Computed values

compound & symmetry & case & method & remark & result \\
\hline
Al substituting for Ni at the (110) twin boundary in MnP-type NiSi & - & 1.47 solute atoms per nm² & r2SCAN + Landauer transport & this method missed its lab check on pure metals' clean boundaries; may not be converged & solute contribution to the specific grain boundary resistance 0.030 fΩ m²; specific resistance (resistance × area) 1.20 fΩ m²; mean electron reflectance 42.1 %; Landauer conductance per unit area 0.3509 ×10¹⁵ S/m² \\
the aqueous cleavage of the Si-N bond of Si(CH3)3-NHSiH3 (a cluster model of SiCN) by HF2⁻ & - & 3 further explicit waters, etchant at 1 mol/L, associative path & r2SCAN-D4/SMD//B3LYP-D4 & this method missed its lab check; in ωB97M-V/SMD it lies below a neighboring minimum, so is no barrier from that side & ΔG(isolated reactants → transition state 2) for cleavage of the Si–N bond at 25 °C 47.1 kJ mol⁻¹ \\
β-Si3N4 & - & H–Ti defect pair (H_i–Ti_Si), charge -2, spin 1/2, about Cs symmetry, nucleus: N with 2 Si at 1.62 to 1.67 Å and 1 Ti at 1.98 Å, 1.98 Å from the atom with the most spin, mean of 2 alike & r2SCAN on HSE06 geometries & in a test radical the isotropic part was over 25% off the all-electron value & isotropic part of the nitrogen-14 hyperfine tensor -1.15 MHz; axial part b of the ¹⁴N hyperfine interaction (A∥ = a_iso + 2b) 1.33 MHz \\
GaN & - & vacancy–P defect pair (V_N–P_N), charge 0, spin 1/2, about Cs symmetry, nucleus: Ga with 2 N at 1.96 Å, 1 P at 2.26 Å and 1 Ga at 2.65 Å, 3.15 Å from the atom with the most spin & r2SCAN on HSE06 geometries & - & e²qQ/h for ⁶⁹Ga 14.3 MHz; ∫(ρ↑ − ρ↓) dV over the atom's Voronoi cell 0.139 electrons \\
IrSi & Pnma & stoichiometric crystal & PBEsol + transition-state theory with r2SCAN vibrations & the same calculation in r2SCAN missed its lab check on diffusion in compounds; the perfect crystal would probably distort at 0 K; the crystal distorts easily, so it may depend on the cell; may not be converged with the cell's size; a lower path may exist & activation energy for net-transport (not tracer) diffusion of Si along the b axis at 300 °C 3.29 eV; base-10 logarithm of the net-transport diffusion coefficient of silicon along [010], as distinct from its tracer value, in cm²/s at 100 °C -47.5; base-10 logarithm of the net-transport diffusion coefficient of silicon along [010], as distinct from its tracer value, in cm²/s at 300 °C -32.0; base-10 logarithm of the net-transport diffusion coefficient of silicon along [010], as distinct from its tracer value, in cm²/s at 400 °C -27.7 \\
Ir(acac) + HI → IrH(acac)I (oxidative addition, gas phase) & - & acac: acetylacetonate & PW6B95-D3(BJ)//ωB97X-D3(BJ) & the same calculation in ωB97M-V missed its lab check on transition metals' reaction enthalpies & enthalpy change of the reaction at 298 K -278.1 kJ mol⁻¹ \\
diamond cubic Si & Fd-3m & Ge on Si's site next to interstitial F, charge -1, C3v symmetry & PBEsol at r2SCAN's lattice & may depend on the cell's size and k-points & F–Si bond length at the defect 1.922 Å \\
m-Hf0.5Zr0.5O2 (space group P21/c) with substitutional La at 3.12% and Sc at 3.12% of cation sites plus charge-compensating vacancies at 1.56% of O sites & - & unstressed, disorder represented by a single Hf15Zr15LaScO63 quasirandom cell & r2SCAN+rVV10 & - & calculated density 7.790 g/cc; effective frequency of the polar lattice vibrations 339 cm^-1 \\